perovskite SrTiO3 with 4 Ca for Sr in 8 formula units, one quasi-random cell, (110) film at +2% biaxial strain, space group P1, pseudocubic axes a ≤ b / LDA (remark: the same calculation in r2SCAN+rVV10 missed its lab check; the perovskite cell's tilts and polarity may come from its cation order; for one orientation of the dopants; the cell is polar, so this may be a frozen ferroelectric's response; r2SCAN+rVV10 missed a lab check of how strain shifts anatase's soft mode; omits the quantum motion that keeps real SrTiO3 non-polar) / soft-mode frequency (E ∥ a): 52 cm⁻¹ / polar soft-mode frequency ωSM along b: 79 cm⁻¹ / c-axis soft-mode frequency: 70 cm⁻¹ / soft-mode fraction of the ionic dielectric constant along a: 0.39 / relative contribution of the soft mode to the lattice dielectric constant along b: 0.22 / soft-mode fraction of the ionic dielectric constant along c: 0.54
La/Sc co-doped SrTiO3 perovskite (4 La replacing Sr and 4 Sc replacing Ti per 8 f.u.), one quasirandom arrangement, vanishing stress tensor, sp. gr. P1, pseudocubic directions labeled so that a ≤ b ≤ c / PBEsol (remark: the same calculation in r2SCAN+rVV10 missed its lab check; the cell is polar, so this may be a frozen ferroelectric's response; omits the quantum motion that keeps real SrTiO3 non-polar) / soft-mode frequency (E ∥ a): 153 cm⁻¹ / polar soft-mode frequency ωSM along b: 147 cm⁻¹ / c-axis soft-mode frequency: 145 cm⁻¹ / soft-mode fraction of the ionic dielectric constant along a: 0.11 / relative contribution of the soft mode to the lattice dielectric constant along b: 0.23 / soft-mode fraction of the ionic dielectric constant along c: 0.23
TiO2 (rutile phase, 8-f.u. supercell, 3 Ti replaced with Zr), SG Cm, 1 SQS cell, unstressed, ideal-rutile axes a ≤ b / PBEsol (remark: the same calculation in r2SCAN+rVV10 missed its lab check; the cell is polar, so this may be a frozen ferroelectric's response; undoped rutile TiO2 comes out much too soft) / soft-mode frequency (E ∥ a): 160 cm⁻¹ / polar soft-mode frequency ωSM along b: 160 cm⁻¹ / c-axis soft-mode frequency: 78 cm⁻¹ / soft-mode fraction of the ionic dielectric constant along a: 0.53 / relative contribution of the soft mode to the lattice dielectric constant along b: 0.46 / soft-mode fraction of the ionic dielectric constant along c: 0.19
rocksalt-structured MgO/BeO superlattice with (111) interfaces, space group C2/m, 5 then 1 cation planes repeated, stress-free, pseudocubic axes c ≥ b ≥ a / r2SCAN+rVV10 (remark: this method missed its lab check) / soft-mode frequency (E ∥ a): 404 cm⁻¹ / polar soft-mode frequency ωSM along b: 404 cm⁻¹ / c-axis soft-mode frequency: 264 cm⁻¹ / soft-mode fraction of the ionic dielectric constant along a: 0.13 / relative contribution of the soft mode to the lattice dielectric constant along b: 0.21 / soft-mode fraction of the ionic dielectric constant along c: 0.11
rutile TiO2 with 2 Y for Ti and 1 W for Ti in 8 formula units, lowest arrangement found, stress-free, space group Imm2, the ideal rutile cell's axes a ≤ b / PBEsol (remark: the same calculation in r2SCAN+rVV10 missed its lab check; the cell is polar, so this may be a frozen ferroelectric's response; undoped rutile TiO2 comes out much too soft) / soft-mode frequency (E ∥ a): 77 cm⁻¹ / polar soft-mode frequency ωSM along b: 77 cm⁻¹ / c-axis soft-mode frequency: 61 cm⁻¹ / soft-mode fraction of the ionic dielectric constant along a: 0.21 / relative contribution of the soft mode to the lattice dielectric constant along b: 0.21 / soft-mode fraction of the ionic dielectric constant along c: 0.30
8-formula-unit SrHfO3 perovskite supercell with 2 Ba substituted for Sr, single SQS cell, stress σ = 0, SG P21/m, pseudocubic setting with a ≤ b ≤ c / PBEsol (remark: the same calculation in r2SCAN+rVV10 missed its lab check) / soft-mode frequency (E ∥ a): 122 cm⁻¹ / polar soft-mode frequency ωSM along b: 117 cm⁻¹ / c-axis soft-mode frequency: 199 cm⁻¹ / soft-mode fraction of the ionic dielectric constant along a: 0.21 / relative contribution of the soft mode to the lattice dielectric constant along b: 0.18 / soft-mode fraction of the ionic dielectric constant along c: 0.31
anatase TiO2, (001) film clamped to the lattice of SrRuO3, space group P41212, the ideal anatase cell's axes a ≤ b / LDA (remark: the same calculation in r2SCAN+rVV10 missed its lab check; r2SCAN+rVV10 missed a lab check of how strain shifts anatase's soft mode) / soft-mode frequency (E ∥ a): 182 cm⁻¹ / polar soft-mode frequency ωSM along b: 182 cm⁻¹ / c-axis soft-mode frequency: 117 cm⁻¹ / soft-mode fraction of the ionic dielectric constant along a: 0.92 / relative contribution of the soft mode to the lattice dielectric constant along b: 0.92 / soft-mode fraction of the ionic dielectric constant along c: 0.33
rutile TiO2 with 1 Ti replaced by Al and 1 O by F in a supercell of 8 formula units, most stable arrangement found, (110)-oriented film, +2% in-plane biaxial strain, P1 symmetry, axes of the ideal rutile cell, a ≤ b / r2SCAN+rVV10 (remark: this method missed its lab check; the cell is polar, so this may be a frozen ferroelectric's response; r2SCAN+rVV10 missed a lab check of how strain shifts anatase's soft mode; undoped rutile TiO2 comes out much too soft) / soft-mode frequency (E ∥ a): 64 cm⁻¹ / polar soft-mode frequency ωSM along b: 64 cm⁻¹ / c-axis soft-mode frequency: 64 cm⁻¹ / soft-mode fraction of the ionic dielectric constant along a: 0.22 / relative contribution of the soft mode to the lattice dielectric constant along b: 0.13 / soft-mode fraction of the ionic dielectric constant along c: 0.47
TiO2 (rutile), (110) film clamped to the lattice of RuO2, space group Cmm2, the ideal rutile cell's axes a ≤ b / r2SCAN+rVV10 (remark: this method missed its lab check; the cell is polar, so this may be a frozen ferroelectric's response; r2SCAN+rVV10 missed a lab check of how strain shifts anatase's soft mode; undoped rutile TiO2 comes out much too soft) / soft-mode frequency (E ∥ a): 134 cm⁻¹ / polar soft-mode frequency ωSM along b: 134 cm⁻¹ / c-axis soft-mode frequency: 157 cm⁻¹ / soft-mode fraction of the ionic dielectric constant along a: 0.62 / relative contribution of the soft mode to the lattice dielectric constant along b: 0.62 / soft-mode fraction of the ionic dielectric constant along c: 0.17
anatase TiO2 with 1 Si for Ti in 16 formula units, stress-free, space group P-4m2, the ideal anatase cell's axes a ≤ b / r2SCAN+rVV10 (remark: this method missed its lab check) / soft-mode frequency (E ∥ a): 252 cm⁻¹ / polar soft-mode frequency ωSM along b: 252 cm⁻¹ / c-axis soft-mode frequency: 323 cm⁻¹ / soft-mode fraction of the ionic dielectric constant along a: 0.17 / relative contribution of the soft mode to the lattice dielectric constant along b: 0.17 / soft-mode fraction of the ionic dielectric constant along c: 0.18
perovskite SrTiO3 with 2 substitutional Nb_Ti and 1 V_Sr in 4 formula units, zero-stress geometry in C2, lowest-energy atomic arrangement found, axes chosen so that apc ≤ bpc ≤ cpc / r2SCAN+rVV10 (remark: this method missed its lab check; the cell is polar, so this may be a frozen ferroelectric's response; omits the quantum motion that keeps real SrTiO3 non-polar) / soft-mode frequency (E ∥ a): 32 cm⁻¹ / polar soft-mode frequency ωSM along b: 132 cm⁻¹ / c-axis soft-mode frequency: 62 cm⁻¹ / soft-mode fraction of the ionic dielectric constant along a: 0.28 / relative contribution of the soft mode to the lattice dielectric constant along b: 0.21 / soft-mode fraction of the ionic dielectric constant along c: 0.13
TiO2 (rutile phase, 8-f.u. supercell, 2 Ti replaced with Si), SG Cm, 1 SQS cell, unstressed, ideal-rutile axes a ≤ b / r2SCAN+rVV10 (remark: this method missed its lab check; the cell is polar, so this may be a frozen ferroelectric's response; undoped rutile TiO2 comes out much too soft) / soft-mode frequency (E ∥ a): 50 cm⁻¹ / polar soft-mode frequency ωSM along b: 50 cm⁻¹ / c-axis soft-mode frequency: 202 cm⁻¹ / soft-mode fraction of the ionic dielectric constant along a: 0.26 / relative contribution of the soft mode to the lattice dielectric constant along b: 0.26 / soft-mode fraction of the ionic dielectric constant along c: 0.11
perovskite (SrTiO3)_4 cell with 1 H inserted interstitially and Al occupying 1 of the Ti positions, zero-stress geometry in P1, lowest-energy atomic arrangement found, axes chosen so that apc ≤ bpc ≤ cpc / PBEsol (remark: the same calculation in r2SCAN+rVV10 missed its lab check; the cell is polar, so this may be a frozen ferroelectric's response; omits the quantum motion that keeps real SrTiO3 non-polar) / soft-mode frequency (E ∥ a): 113 cm⁻¹ / polar soft-mode frequency ωSM along b: 80 cm⁻¹ / c-axis soft-mode frequency: 124 cm⁻¹ / soft-mode fraction of the ionic dielectric constant along a: 0.13 / relative contribution of the soft mode to the lattice dielectric constant along b: 0.79 / soft-mode fraction of the ionic dielectric constant along c: 0.33
rutile TiO2 with 1 Hf for Ti in 8 formula units, (110) film clamped to the lattice of IrO2, space group Imm2, the ideal rutile cell's axes a ≤ b / r2SCAN+rVV10 (remark: this method missed its lab check; functionals give different space groups; for one orientation of the dopants; the cell is polar, so this may be a frozen ferroelectric's response; r2SCAN+rVV10 missed a lab check of how strain shifts anatase's soft mode; undoped rutile TiO2 comes out much too soft) / soft-mode frequency (E ∥ a): 23 cm⁻¹ / polar soft-mode frequency ωSM along b: 23 cm⁻¹ / c-axis soft-mode frequency: 109 cm⁻¹ / soft-mode fraction of the ionic dielectric constant along a: 0.46 / relative contribution of the soft mode to the lattice dielectric constant along b: 0.46 / soft-mode fraction of the ionic dielectric constant along c: 0.39
anatase TiO2, (101) film at +0.5% biaxial strain, space group C2/m, the ideal anatase cell's axes / PBEsol (remark: the same calculation in r2SCAN+rVV10 missed its lab check; r2SCAN+rVV10 missed a lab check of how strain shifts anatase's soft mode) / soft-mode frequency (E ∥ a): 233 cm⁻¹ / polar soft-mode frequency ωSM along b: 213 cm⁻¹ / c-axis soft-mode frequency: 323 cm⁻¹ / soft-mode fraction of the ionic dielectric constant along a: 0.81 / relative contribution of the soft mode to the lattice dielectric constant along b: 0.86 / soft-mode fraction of the ionic dielectric constant along c: 1
Mg-doped rutile TiO2 with 1 Mg replacing Ti and 1 O vacancy per 8 formula units, most stable arrangement found, (110)-oriented film, +2% in-plane biaxial strain, P1 symmetry, axes of the ideal rutile cell, a ≤ b / LDA (remark: the same calculation in r2SCAN+rVV10 missed its lab check; for one orientation of the dopants; the cell is polar, so this may be a frozen ferroelectric's response; r2SCAN+rVV10 missed a lab check of how strain shifts anatase's soft mode; undoped rutile TiO2 comes out much too soft) / soft-mode frequency (E ∥ a): 37 cm⁻¹ / polar soft-mode frequency ωSM along b: 37 cm⁻¹ / c-axis soft-mode frequency: 37 cm⁻¹ / soft-mode fraction of the ionic dielectric constant along a: 0.33 / relative contribution of the soft mode to the lattice dielectric constant along b: 0.27 / soft-mode fraction of the ionic dielectric constant along c: 0.93
a (111) superlattice of perovskite SrTiO3 and SrHfO3, 1 and 3 cation planes in turn, stress-free, space group P21/c, pseudocubic axes a ≤ b ≤ c / r2SCAN+rVV10 (remark: this method missed its lab check; omits the quantum motion that keeps real SrTiO3 non-polar) / soft-mode frequency (E ∥ a): 133 cm⁻¹ / polar soft-mode frequency ωSM along b: 189 cm⁻¹ / c-axis soft-mode frequency: 189 cm⁻¹ / soft-mode fraction of the ionic dielectric constant along a: 0.15 / relative contribution of the soft mode to the lattice dielectric constant along b: 0.12 / soft-mode fraction of the ionic dielectric constant along c: 0.12
TiO2 (rutile phase, 8-f.u. supercell, 1 Ti replaced with Si), stress-free, space group C2/m, the ideal rutile cell's axes a ≤ b / LDA (remark: the same calculation in r2SCAN+rVV10 missed its lab check; undoped rutile TiO2 comes out much too soft) / soft-mode frequency (E ∥ a): 160 cm⁻¹ / polar soft-mode frequency ωSM along b: 160 cm⁻¹ / c-axis soft-mode frequency: 125 cm⁻¹ / soft-mode fraction of the ionic dielectric constant along a: 0.29 / relative contribution of the soft mode to the lattice dielectric constant along b: 0.29 / soft-mode fraction of the ionic dielectric constant along c: 0.40
Ga-doped rutile TiO2 with 2 Ga replacing Ti and 1 O vacancy per 8 formula units, most energetically favorable configuration examined, (101) film epitaxially constrained to the RuO2 lattice, symmetry P1, ideal rutile parent-cell axes / r2SCAN+rVV10 (remark: this method missed its lab check; for one orientation of the dopants; r2SCAN+rVV10 missed a lab check of how strain shifts anatase's soft mode; undoped rutile TiO2 comes out much too soft) / soft-mode frequency (E ∥ a): 69 cm⁻¹ / polar soft-mode frequency ωSM along b: 69 cm⁻¹ / c-axis soft-mode frequency: 141 cm⁻¹ / soft-mode fraction of the ionic dielectric constant along a: 0.13 / relative contribution of the soft mode to the lattice dielectric constant along b: 0.14 / soft-mode fraction of the ionic dielectric constant along c: 0.24
rutile TiO2 with 1 Ba for Ti and 2 F for O in 8 formula units, lowest arrangement found, stress-free, space group Imm2, the ideal rutile cell's axes a ≤ b / LDA (remark: the same calculation in r2SCAN+rVV10 missed its lab check; the rutile cell is partly reconstructed; undoped rutile TiO2 comes out much too soft) / soft-mode frequency (E ∥ a): 207 cm⁻¹ / polar soft-mode frequency ωSM along b: 207 cm⁻¹ / c-axis soft-mode frequency: 241 cm⁻¹ / soft-mode fraction of the ionic dielectric constant along a: 0.14 / relative contribution of the soft mode to the lattice dielectric constant along b: 0.14 / soft-mode fraction of the ionic dielectric constant along c: 0.28
perovskite phase of KNbO3, space group R3m, zero stress, pseudocubic axes with a ≤ b ≤ c / PBEsol (remark: the same calculation in r2SCAN+rVV10 missed its lab check; the cell is polar, so this may be a frozen ferroelectric's response; one mode may be slightly unstable) / soft-mode frequency (E ∥ a): 203 cm⁻¹ / polar soft-mode frequency ωSM along b: 202 cm⁻¹ / c-axis soft-mode frequency: 202 cm⁻¹ / soft-mode fraction of the ionic dielectric constant along a: 0.70 / relative contribution of the soft mode to the lattice dielectric constant along b: 0.54 / soft-mode fraction of the ionic dielectric constant along c: 0.54
rocksalt MgO with 1 Mg replaced by Ca in a supercell of 16 formula units, stress-free, space group Im-3m, pseudocubic axes a ≤ b ≤ c / LDA (remark: the same calculation in r2SCAN+rVV10 missed its lab check) / soft-mode frequency (E ∥ a): 344 cm⁻¹ / polar soft-mode frequency ωSM along b: 344 cm⁻¹ / c-axis soft-mode frequency: 344 cm⁻¹ / soft-mode fraction of the ionic dielectric constant along a: 0.29 / relative contribution of the soft mode to the lattice dielectric constant along b: 0.29 / soft-mode fraction of the ionic dielectric constant along c: 0.29
8-formula-unit BaTiO3 perovskite supercell with 4 Hf substituted for Ti, a single unstressed quasirandom cell of Cc symmetry, pseudocubic lattice parameters a ≤ b ≤ c / r2SCAN+rVV10 (remark: this method missed its lab check; the cell is polar, so this may be a frozen ferroelectric's response) / soft-mode frequency (E ∥ a): 106 cm⁻¹ / polar soft-mode frequency ωSM along b: 159 cm⁻¹ / c-axis soft-mode frequency: 159 cm⁻¹ / soft-mode fraction of the ionic dielectric constant along a: 0.16 / relative contribution of the soft mode to the lattice dielectric constant along b: 0.26 / soft-mode fraction of the ionic dielectric constant along c: 0.26
4-formula-unit SrTiO3 perovskite supercell with 1 Zr substituted for Ti, (111) film, +2% epitaxial strain, P1 phase, pseudocubic setting a ≤ b ≤ c / LDA (remark: the same calculation in r2SCAN+rVV10 missed its lab check; for one orientation of the dopants; the cell is polar, so this may be a frozen ferroelectric's response; r2SCAN+rVV10 missed a lab check of how strain shifts anatase's soft mode; omits the quantum motion that keeps real SrTiO3 non-polar) / soft-mode frequency (E ∥ a): 50 cm⁻¹ / polar soft-mode frequency ωSM along b: 117 cm⁻¹ / c-axis soft-mode frequency: 146 cm⁻¹ / soft-mode fraction of the ionic dielectric constant along a: 0.22 / relative contribution of the soft mode to the lattice dielectric constant along b: 0.28 / soft-mode fraction of the ionic dielectric constant along c: 0.14